Simulation summary

amorphous In-Ga oxide (In:Ga = 2:1), O atom (bonded to 2 In and 1 Ga; 3.15 Å from the defect) at an O vacancy holding two H (charge +2; as one H on metal and a hydroxyl; the missing O was bonded to 1 In and 2 Ga; nearest metals Ga at 1.8 Å, Ga at 2.0 Å, In at 2.6 Å, In at 3.3 Å and In at 3.3 Å) by r²SCAN (remark: not checked against measurements; a learned potential made the glass; includes a lasting rearrangement of the glass; without the cell's charged background, about 0.2 eV higher per unit of positive charge; with the core hole its sign may differ) => O 1s XPS binding energy shift (initial-state approximation) referenced to the mean of all O sites in the defect-free film 0.35 eV, initial-state contribution to the O 1s binding energy shift, referenced to the same atom with no defect present 0.15 eV
amorphous InZnO_x (In/Zn = 5/1), O atom (bonded to 4 In; 3.28 Å from the defect) at an O vacancy (charge +2; the missing O was bonded to 1 In and 2 Zn; nearest metals In at 2.2 Å, Zn at 2.3 Å, Zn at 2.5 Å, In at 3.2 Å and In at 3.7 Å) by r²SCAN (remark: not checked against measurements; a learned potential made the glass; without the cell's charged background, about 0.2 eV higher per unit of positive charge; with the core hole its sign may differ) => O 1s XPS binding energy shift (initial-state approximation) referenced to the mean of all O sites in the defect-free film 0.15 eV, initial-state contribution to the O 1s binding energy shift, referenced to the same atom with no defect present 0.18 eV
amorphous In-Zn oxide (In:Zn = 1:1), O atom (bonded to 4 In; 3.28 Å from the defect) at interstitial H (charge -1; as a hydroxyl; nearest metals In at 2.6 Å, In at 2.7 Å, In at 3.2 Å, In at 3.2 Å and In at 3.4 Å) by r²SCAN (remark: not checked against measurements; a learned potential made the glass; it may ionize in a larger cell; metals trap two of the electrons, and in HSE06 such forms are almost never as stable as charge +1; without the cell's charged background, about 0.2 eV higher per unit of positive charge; with the core hole its sign may differ) => O 1s XPS binding energy shift (initial-state approximation) referenced to the mean of all O sites in the defect-free film -0.08 eV, initial-state contribution to the O 1s binding energy shift, referenced to the same atom with no defect present -0.17 eV
amorphous GaZnO_x (Ga/Zn = 5/1), O atom (bonded to 3 Ga; 3.88 Å from the defect) at an O vacancy holding two H (charge +2; as one H on metal and a hydroxyl; the missing O was bonded to 2 Ga and 1 Zn; nearest metals Ga at 1.8 Å, Ga at 2.1 Å, Zn at 2.5 Å, Ga at 2.9 Å and Ga at 3.1 Å) by r²SCAN (remark: not checked against measurements; a learned potential made the glass; without the cell's charged background, about 0.2 eV higher per unit of positive charge; with the core hole its sign may differ) => O 1s XPS binding energy shift (initial-state approximation) referenced to the mean of all O sites in the defect-free film 0.03 eV, initial-state contribution to the O 1s binding energy shift, referenced to the same atom with no defect present 0.14 eV
amorphous GaZnO_x (Ga/Zn = 1/2), O atom (neighbours Zn at 1.94 Å (which has 5 O), Ga at 1.96 Å (3 O), Zn at 2.02 Å (4 O), Zn at 2.13 Å (4 O); 2.02 Å from the defect) at an O vacancy holding one H (charge -1; as H on metal; the missing O was bonded to 1 Ga and 2 Zn; nearest metals Zn at 1.3 Å, Zn at 2.0 Å, Ga at 2.7 Å, Ga at 3.2 Å and Ga at 3.4 Å) by r²SCAN (remark: not checked against measurements; a learned potential made the glass; metals trap two of the electrons, and in HSE06 such forms are almost never as stable as charge +1; without the cell's charged background, about 0.2 eV higher per unit of positive charge; with the core hole its sign may differ) => O 1s XPS binding energy shift (initial-state approximation) referenced to the mean of all O sites in the defect-free film -0.23 eV, initial-state contribution to the O 1s binding energy shift, referenced to the same atom with no defect present -0.63 eV
amorphous In-Zn oxide (In:Zn = 1:5), O atom (bonded to 2 In and 2 Zn; 3.79 Å from the defect) at an O vacancy holding one H (charge +1; as H on metal; the missing O was bonded to 1 In and 3 Zn; nearest metals Zn at 2.0 Å, Zn at 2.2 Å, In at 2.6 Å, Zn at 2.7 Å and Zn at 3.2 Å) by r²SCAN (remark: not checked against measurements; a learned potential made the glass; without the cell's charged background, about 0.2 eV higher per unit of positive charge; with the core hole its sign may differ) => O 1s XPS binding energy shift (initial-state approximation) referenced to the mean of all O sites in the defect-free film 0.41 eV, initial-state contribution to the O 1s binding energy shift, referenced to the same atom with no defect present 0.26 eV
amorphous InGaO_x (In/Ga = 1/1), O atom (bonded to 3 Ga; 2.11 Å from the defect) at interstitial H (charge +1; as a hydroxyl; nearest metals Ga at 2.5 Å, In at 2.6 Å, In at 2.9 Å, Ga at 3.1 Å and Ga at 3.2 Å) by r²SCAN (remark: not checked against measurements; a learned potential made the glass; without the cell's charged background, about 0.2 eV higher per unit of positive charge; with the core hole its sign may differ) => O 1s XPS binding energy shift (initial-state approximation) referenced to the mean of all O sites in the defect-free film -0.10 eV, initial-state contribution to the O 1s binding energy shift, referenced to the same atom with no defect present 0.09 eV
amorphous InGaZnO4 (cooled at 3 K/ps), O atom (bonded to 2 Ga and 1 Zn; 3.14 Å from the defect) at an O vacancy holding one H (charge -1; as H on metal; the missing O was bonded to 1 In, 1 Ga and 1 Zn; nearest metals Zn at 1.7 Å, In at 2.0 Å, Ga at 2.6 Å, Ga at 3.4 Å and Ga at 3.6 Å) by r²SCAN (remark: not checked against measurements; a learned potential made the glass; metals trap two of the electrons, and in HSE06 such forms are almost never as stable as charge +1; without the cell's charged background, about 0.2 eV higher per unit of positive charge; with the core hole its sign may differ) => O 1s XPS binding energy shift (initial-state approximation) referenced to the mean of all O sites in the defect-free film -0.07 eV, initial-state contribution to the O 1s binding energy shift, referenced to the same atom with no defect present -0.17 eV
amorphous GaZnO_x (Ga/Zn = 1/5), O atom (bonded to 4 Zn; 2.97 Å from the defect) at an O vacancy (charge +2; the missing O was bonded to 5 Zn; nearest metals Zn at 2.3 Å, Zn at 2.3 Å, Zn at 2.4 Å, Zn at 2.6 Å and Zn at 2.7 Å) by r²SCAN (remark: not checked against measurements; a learned potential made the glass; includes a lasting rearrangement of the glass; without the cell's charged background, about 0.2 eV higher per unit of positive charge; with the core hole its sign may differ) => O 1s XPS binding energy shift (initial-state approximation) referenced to the mean of all O sites in the defect-free film -0.03 eV, initial-state contribution to the O 1s binding energy shift, referenced to the same atom with no defect present 0.00 eV
amorphous InGaO_x (In/Ga = 1/5), O atom (bonded to 1 In and 2 Ga; 3.80 Å from the defect) at an O vacancy holding one H (charge -1; as H on metal; the missing O was bonded to 1 In and 2 Ga; nearest metals Ga at 1.8 Å, In at 2.1 Å, Ga at 2.1 Å, Ga at 3.4 Å and Ga at 3.6 Å) by r²SCAN (remark: not checked against measurements; a learned potential made the glass; metals trap two of the electrons, and in HSE06 such forms are almost never as stable as charge +1; without the cell's charged background, about 0.2 eV higher per unit of positive charge; with the core hole its sign may differ) => O 1s XPS binding energy shift (initial-state approximation) referenced to the mean of all O sites in the defect-free film -0.01 eV, initial-state contribution to the O 1s binding energy shift, referenced to the same atom with no defect present -0.09 eV
amorphous 2:1:2 indium-gallium-zinc oxide, O atom (bonded to 2 In and 1 Zn; to 2 In and 2 Zn without the defect; 1.57 Å from the defect) at interstitial H (charge -1; as a hydroxyl; nearest metals Zn at 2.6 Å, In at 2.6 Å, In at 2.9 Å, In at 2.9 Å and In at 3.0 Å) by r²SCAN (remark: not checked against measurements; a learned potential made the glass; it may ionize in a larger cell; metals trap two of the electrons, and in HSE06 such forms are almost never as stable as charge +1; without the cell's charged background, about 0.2 eV higher per unit of positive charge; with the core hole its sign may differ) => O 1s XPS binding energy shift (initial-state approximation) referenced to the mean of all O sites in the defect-free film -0.72 eV, initial-state contribution to the O 1s binding energy shift, referenced to the same atom with no defect present -0.52 eV
amorphous In-Ga oxide (In:Ga = 1:2), O atom (bonded to 1 In and 2 Ga; 3.19 Å from the defect) at an O vacancy holding two H (charge 0; as two H on metals; the missing O was bonded to 3 Ga; nearest metals Ga at 1.9 Å, Ga at 2.3 Å, Ga at 2.7 Å, Ga at 3.0 Å and Ga at 3.3 Å) by r²SCAN (remark: not checked against measurements; a learned potential made the glass; includes a lasting rearrangement of the glass; with the core hole its sign may differ) => O 1s XPS binding energy shift (initial-state approximation) referenced to the mean of all O sites in the defect-free film -0.34 eV, initial-state contribution to the O 1s binding energy shift, referenced to the same atom with no defect present -0.02 eV
amorphous InZnO_x (In/Zn = 2/1), O atom (bonded to 4 In; 3.21 Å from the defect) at an O vacancy holding one H (charge +1; as H on metal; the missing O was bonded to 2 In and 1 Zn; nearest metals Zn at 1.8 Å, In at 2.1 Å, In at 2.6 Å, In at 3.7 Å and Zn at 3.8 Å) by r²SCAN (remark: not checked against measurements; a learned potential made the glass; includes a lasting rearrangement of the glass; without the cell's charged background, about 0.2 eV higher per unit of positive charge; with the core hole its sign may differ) => O 1s XPS binding energy shift (initial-state approximation) referenced to the mean of all O sites in the defect-free film -0.06 eV, initial-state contribution to the O 1s binding energy shift, referenced to the same atom with no defect present 0.20 eV
amorphous 2:1:3 indium-gallium-zinc oxide, O atom (bonded to 2 Ga and 1 Zn; 3.23 Å from the defect) at an O vacancy (charge +2; the missing O was bonded to 2 In and 2 Zn; nearest metals Zn at 2.1 Å, In at 2.3 Å, In at 2.3 Å, Zn at 2.4 Å and Zn at 3.5 Å) by r²SCAN (remark: not checked against measurements; a learned potential made the glass; without the cell's charged background, about 0.2 eV higher per unit of positive charge; with the core hole its sign may differ) => O 1s XPS binding energy shift (initial-state approximation) referenced to the mean of all O sites in the defect-free film -0.08 eV, initial-state contribution to the O 1s binding energy shift, referenced to the same atom with no defect present 0.18 eV
amorphous GaZnO_x (Ga/Zn = 1/1), O atom (bonded to 1 Ga and 3 Zn; to 4 Zn without the defect; 2.78 Å from the defect) at an O vacancy (charge 0; the missing O was bonded to 2 Ga and 2 Zn; nearest metals Ga at 1.2 Å, Ga at 1.6 Å, Zn at 2.4 Å, Zn at 2.4 Å and Zn at 3.4 Å) by r²SCAN (remark: not checked against measurements; a learned potential made the glass; with the core hole its sign may differ) => O 1s XPS binding energy shift (initial-state approximation) referenced to the mean of all O sites in the defect-free film 0.06 eV, initial-state contribution to the O 1s binding energy shift, referenced to the same atom with no defect present 0.31 eV
amorphous In-Zn oxide (In:Zn = 1:2), O atom (bonded to 1 In and 3 Zn; 2.65 Å from the defect) at interstitial H (charge -1; as H on metal; nearest metals Zn at 1.7 Å, Zn at 1.7 Å, Zn at 2.6 Å, Zn at 2.7 Å and Zn at 2.9 Å) by r²SCAN (remark: not checked against measurements; a learned potential made the glass; usually not the lowest form at this charge; includes a lasting rearrangement of the glass; without the cell's charged background, about 0.2 eV higher per unit of positive charge; with the core hole its sign may differ) => O 1s XPS binding energy shift (initial-state approximation) referenced to the mean of all O sites in the defect-free film -0.08 eV, initial-state contribution to the O 1s binding energy shift, referenced to the same atom with no defect present -0.04 eV
amorphous 1:3:6 indium-gallium-zinc oxide, O atom (bonded to 1 Ga and 2 Zn; 3.26 Å from the defect) at an O vacancy (charge 0; the missing O was bonded to 4 Zn; nearest metals Zn at 1.6 Å, Zn at 1.8 Å, Zn at 1.8 Å, Zn at 2.9 Å and Zn at 3.1 Å) by r²SCAN (remark: not checked against measurements; a learned potential made the glass; with the core hole its sign may differ) => O 1s XPS binding energy shift (initial-state approximation) referenced to the mean of all O sites in the defect-free film -0.27 eV, initial-state contribution to the O 1s binding energy shift, referenced to the same atom with no defect present -0.02 eV
amorphous In-Ga-Zn oxide (In:Ga:Zn = 3:1:1), O atom (bonded to 2 In and 1 Zn; to 3 In and 1 Zn without the defect; 3.45 Å from the defect) at interstitial H (charge -1; as a hydroxyl; nearest metals In at 2.6 Å, Zn at 2.8 Å, In at 2.8 Å, In at 2.9 Å and In at 3.0 Å) by r²SCAN (remark: not checked against measurements; a learned potential made the glass; it may ionize in a larger cell; metals trap two of the electrons, and in HSE06 such forms are almost never as stable as charge +1; includes a lasting rearrangement of the glass; without the cell's charged background, about 0.2 eV higher per unit of positive charge; with the core hole its sign may differ) => O 1s XPS binding energy shift (initial-state approximation) referenced to the mean of all O sites in the defect-free film -0.16 eV, initial-state contribution to the O 1s binding energy shift, referenced to the same atom with no defect present -0.53 eV
amorphous 2:1:1 indium-gallium-zinc oxide, O atom (bonded to 1 In, 2 Ga and 1 Zn; to 2 In and 2 Ga without the defect; 2.81 Å from the defect) at two interstitial H from a split H2 (charge 0; as one H on metal and a hydroxyl; the metals nearest to either H are In at 1.7 Å, Zn at 2.5 Å, Ga at 2.6 Å, In at 2.6 Å and Ga at 3.0 Å) by r²SCAN (remark: not checked against measurements; a learned potential made the glass; the structure isn't a minimum in HSE06; with the core hole its sign may differ) => O 1s XPS binding energy shift (initial-state approximation) referenced to the mean of all O sites in the defect-free film -0.17 eV, initial-state contribution to the O 1s binding energy shift, referenced to the same atom with no defect present -0.51 eV
amorphous 5:1:6 indium-gallium-zinc oxide, O atom (neighbours Zn at 1.92 Å (which has 4 O), Zn at 1.96 Å (4 O), Zn at 2.01 Å (4 O), Ga at 2.10 Å (3 O); 3.09 Å from the defect) at an O vacancy holding one H (charge -1; as H on metal; the missing O was bonded to 2 In and 1 Ga; nearest metals Ga at 1.6 Å, In at 1.7 Å, In at 2.4 Å, Zn at 3.3 Å and Zn at 3.7 Å) by r²SCAN (remark: not checked against measurements; a learned potential made the glass; it may ionize in a larger cell; metals trap two of the electrons, and in HSE06 such forms are almost never as stable as charge +1; without the cell's charged background, about 0.2 eV higher per unit of positive charge; with the core hole its sign may differ) => O 1s XPS binding energy shift (initial-state approximation) referenced to the mean of all O sites in the defect-free film 0.26 eV, initial-state contribution to the O 1s binding energy shift, referenced to the same atom with no defect present -0.39 eV
amorphous 3:1:2 indium-gallium-zinc oxide, O atom (bonded to 3 In and 1 Zn; 2.99 Å from the defect) at an O vacancy holding one H (charge -1; as H on metal; the missing O was bonded to 3 In; nearest metals In at 1.9 Å, In at 2.2 Å, In at 2.2 Å, Zn at 3.5 Å and Zn at 3.5 Å) by r²SCAN (remark: not checked against measurements; a learned potential made the glass; it may ionize in a larger cell; metals trap two of the electrons, and in HSE06 such forms are almost never as stable as charge +1; includes a lasting rearrangement of the glass; without the cell's charged background, about 0.2 eV higher per unit of positive charge; with the core hole its sign may differ) => O 1s XPS binding energy shift (initial-state approximation) referenced to the mean of all O sites in the defect-free film 0.18 eV, initial-state contribution to the O 1s binding energy shift, referenced to the same atom with no defect present 0.13 eV
amorphous In-Ga-Zn oxide (In:Ga:Zn = 3:2:1), O atom (bonded to 2 In and 1 Ga; to 3 In without the defect; 2.74 Å from the defect) at an O vacancy holding two H (charge 0; as two H on metals; the missing O was bonded to 2 In, 1 Ga and 1 Zn; nearest metals Zn at 1.7 Å, Ga at 2.0 Å, In at 2.8 Å, In at 2.8 Å and In at 3.2 Å) by r²SCAN (remark: not checked against measurements; a learned potential made the glass; includes a lasting rearrangement of the glass; with the core hole its sign may differ) => O 1s XPS binding energy shift (initial-state approximation) referenced to the mean of all O sites in the defect-free film 0.07 eV, initial-state contribution to the O 1s binding energy shift, referenced to the same atom with no defect present 0.12 eV
amorphous 2:3:1 indium-gallium-zinc oxide, O atom (bonded to 1 In and 2 Ga; 3.52 Å from the defect) at interstitial H (charge +1; as a hydroxyl; nearest metals Ga at 2.3 Å, Zn at 2.5 Å, In at 2.6 Å, Ga at 3.0 Å and In at 3.2 Å) by r²SCAN (remark: not checked against measurements; a learned potential made the glass; without the cell's charged background, about 0.2 eV higher per unit of positive charge; with the core hole its sign may differ) => O 1s XPS binding energy shift (initial-state approximation) referenced to the mean of all O sites in the defect-free film 0.30 eV, initial-state contribution to the O 1s binding energy shift, referenced to the same atom with no defect present 0.11 eV
amorphous 1:1:2 indium-gallium-zinc oxide, O atom (bonded to 4 Zn; 3.57 Å from the defect) at an O vacancy with one H 3.1 Å away (charge -1; as H on metal; the missing O was bonded to 1 In, 1 Ga and 2 Zn; the metals nearest to the vacant site are In at 1.7 Å, In at 2.1 Å, Zn at 2.2 Å, Ga at 2.7 Å and Zn at 3.2 Å) by r²SCAN (remark: not checked against measurements; a learned potential made the glass; metals trap two of the electrons, and in HSE06 such forms are almost never as stable as charge +1; includes a lasting rearrangement of the glass; without the cell's charged background, about 0.2 eV higher per unit of positive charge; with the core hole its sign may differ) => O 1s XPS binding energy shift (initial-state approximation) referenced to the mean of all O sites in the defect-free film -0.26 eV, initial-state contribution to the O 1s binding energy shift, referenced to the same atom with no defect present -0.13 eV
amorphous GaZnO_x (Ga/Zn = 2/1), O atom (bonded to 2 Ga and 1 Zn; 3.55 Å from the defect) at interstitial H (charge -1; as a hydroxyl; nearest metals Zn at 2.3 Å, Ga at 2.4 Å, Ga at 2.5 Å, Ga at 2.7 Å and Ga at 2.8 Å) by r²SCAN (remark: not checked against measurements; a learned potential made the glass; metals trap two of the electrons; includes a lasting rearrangement of the glass; without the cell's charged background, about 0.2 eV higher per unit of positive charge; with the core hole its sign may differ) => O 1s XPS binding energy shift (initial-state approximation) referenced to the mean of all O sites in the defect-free film 0.10 eV, initial-state contribution to the O 1s binding energy shift, referenced to the same atom with no defect present 0.15 eV
amorphous In2O3, O atom (bonded to 4 In; 3.95 Å from the defect) at an O vacancy holding two H (charge +2; as one H on metal and a hydroxyl; the missing O was bonded to 4 In; nearest metals In at 2.1 Å, In at 2.1 Å, In at 2.4 Å, In at 2.6 Å and In at 3.5 Å) by r²SCAN (remark: not checked against measurements; a learned potential made the glass; without the cell's charged background, about 0.2 eV higher per unit of positive charge; with the core hole its sign may differ) => O 1s XPS binding energy shift (initial-state approximation) referenced to the mean of all O sites in the defect-free film 0.42 eV, initial-state contribution to the O 1s binding energy shift, referenced to the same atom with no defect present 0.08 eV
amorphous In-Ga-Zn oxide (In:Ga:Zn = 1:4:1), O atom (bonded to 1 In and 2 Ga; to 2 In and 1 Ga without the defect; 2.58 Å from the defect) at an O vacancy holding two H (charge 0; as two H on metals; the missing O was bonded to 3 Ga; nearest metals Ga at 2.1 Å, Ga at 2.3 Å, Ga at 2.9 Å, Zn at 3.0 Å and Ga at 3.2 Å) by r²SCAN (remark: not checked against measurements; a learned potential made the glass; includes a lasting rearrangement of the glass; with the core hole its sign may differ) => O 1s XPS binding energy shift (initial-state approximation) referenced to the mean of all O sites in the defect-free film 0.60 eV, initial-state contribution to the O 1s binding energy shift, referenced to the same atom with no defect present 0.31 eV
amorphous 5:1:3 indium-gallium-zinc oxide, O atom (bonded to 2 In and 2 Zn; 3.18 Å from the defect) at an O vacancy (charge +2; the missing O was bonded to 2 In and 2 Zn; nearest metals Zn at 2.4 Å, In at 2.6 Å, Zn at 2.6 Å, In at 2.7 Å and In at 3.3 Å) by r²SCAN (remark: not checked against measurements; a learned potential made the glass; includes a lasting rearrangement of the glass; without the cell's charged background, about 0.2 eV higher per unit of positive charge; with the core hole its sign may differ) => O 1s XPS binding energy shift (initial-state approximation) referenced to the mean of all O sites in the defect-free film 0.14 eV, initial-state contribution to the O 1s binding energy shift, referenced to the same atom with no defect present 0.28 eV
amorphous 1:2:1 indium-gallium-zinc oxide, O atom (bonded to 2 Ga and 1 Zn; 2.99 Å from the defect) at interstitial H (charge -1; as H on metal; nearest metals Ga at 1.6 Å, Ga at 2.7 Å, Ga at 2.9 Å, Zn at 3.2 Å and Zn at 3.4 Å) by r²SCAN (remark: not checked against measurements; a learned potential made the glass; usually not the lowest form at this charge; without the cell's charged background, about 0.2 eV higher per unit of positive charge; with the core hole its sign may differ) => O 1s XPS binding energy shift (initial-state approximation) referenced to the mean of all O sites in the defect-free film -0.29 eV, initial-state contribution to the O 1s binding energy shift, referenced to the same atom with no defect present 0.10 eV
amorphous 1:3:2 indium-gallium-zinc oxide, O atom (bonded to 1 In and 2 Zn; 3.95 Å from the defect) at an O vacancy (charge 0; the missing O was bonded to 2 In, 1 Ga and 1 Zn; nearest metals In at 1.8 Å, Zn at 1.9 Å, In at 2.3 Å, Zn at 3.2 Å and Ga at 3.2 Å) by r²SCAN (remark: not checked against measurements; a learned potential made the glass; includes a lasting rearrangement of the glass; with the core hole its sign may differ) => O 1s XPS binding energy shift (initial-state approximation) referenced to the mean of all O sites in the defect-free film -0.65 eV, initial-state contribution to the O 1s binding energy shift, referenced to the same atom with no defect present 0.06 eV
amorphous In-Ga-Zn oxide (In:Ga:Zn = 4:1:1), O atom (bonded to 1 In and 2 Ga; 2.86 Å from the defect) at an O vacancy (charge +2; the missing O was bonded to 2 In and 1 Ga; nearest metals In at 2.5 Å, Ga at 2.6 Å, In at 2.6 Å, In at 3.2 Å and In at 3.5 Å) by r²SCAN (remark: not checked against measurements; a learned potential made the glass; without the cell's charged background, about 0.2 eV higher per unit of positive charge; with the core hole its sign may differ) => O 1s XPS binding energy shift (initial-state approximation) referenced to the mean of all O sites in the defect-free film 0.51 eV, initial-state contribution to the O 1s binding energy shift, referenced to the same atom with no defect present 0.43 eV
amorphous In-Ga-Zn oxide (In:Ga:Zn = 1:1:4), O atom (bonded to 4 Zn; 2.76 Å from the defect) at an O vacancy holding two H (charge 0; as two H on metals; the missing O was bonded to 1 In, 1 Ga and 2 Zn; nearest metals Ga at 1.8 Å, Zn at 2.1 Å, In at 2.4 Å, Zn at 2.6 Å and Ga at 3.3 Å) by r²SCAN (remark: not checked against measurements; a learned potential made the glass; with the core hole its sign may differ) => O 1s XPS binding energy shift (initial-state approximation) referenced to the mean of all O sites in the defect-free film 0.15 eV, initial-state contribution to the O 1s binding energy shift, referenced to the same atom with no defect present -0.05 eV